Task: estimate the PW91 result for hexagonal AgMo2KC2 (P-6m2).
Answer: volume per atom 16 Å^3/atom